MoCu2Al (F-43m) by DFT (r2SCAN) => density of states within about 0.2 eV of the Fermi level 0.492 states/eV per atom, mean Fermi velocity 4.116 10⁵ m/s, spin polarisation near the Fermi level -9.91 %, largest spin moment on one atom 1.736 μB
V₃S₂ (No. 155), at the lattice parameters of Ni₃S₂ by DFT (LDA) => density of states within about 0.2 eV of the Fermi level 1.094 states/eV per atom